First-principles data

Within rev-vdW-DF2//r2SCAN+rVV10, the reaction [C5H15N2Si]* + Ru(tmm)(CO)3 → [C5H15N2Si]Ru(tmm)(CO)2* + CO (Ru(tmm)(CO)3 = tricarbonyl(trimethylenemethane)ruthenium) at a full inhibitor layer of tris(dimethylamino)(methyl)silane (bound by SiMe(NMe2)3 + H* → SiC5H15N2* + C2H7N; 0.7 per nm²) on methylated amorphous SiO2 with 2.8 Si-CH3/nm² and 1.4 OH/nm² (model of SiOCH) (1.45 nm² periodic slab model) (remark: not checked against measurements; an unconfirmed saddle; one patch of a glass that a learned potential made; the slab may have a lower form) is found to have a transition-state energy (relative to the separated reactants) of 1.51 eV and an activation barrier (from the adsorbed state) of 2.00 eV.